We ran SevenNet-l3i5 (machine-learned potential) on AgPdLa2Ge2 [P-6m2, #187] and found that its E_form is -0.80 eV/atom.

We ran SCAN on AgAu2Y3Mg3 [P-62m, #189] (remark: doubtful: it includes the strain energy of another functional's geometry) and found that its E_form is -0.77 eV/atom.

When La2Ni3Au4 [Fmmm] is calculated with LDA (remark: doubtful: it includes the strain energy of another functional's geometry), the E_form is -0.49 eV/atom.

We ran rev-vdW-DF2 on SnGeBi4Te8 [Cm, #8] and found that its E_form is -0.21 eV/atom.